DFT results

HSE06 run on Ti6SiAs (No. 200) finished: volume = 15.5 Å³/atom
PET-MAD-S 1.6 (machine-learned potential) run on PtCuAl (No. 40) finished: softest optical mode frequency at q = 0 (negative if unstable) = 47.66 cm-1
optB88-vdW run on ZnN6 (No. 5) finished: calculated energy gap = 3.62 eV
LDA (VWN) run on CsPb2F5 (I4/mmm) finished: direction-averaged hole mass mh (harmonic mean) = 0.852 m0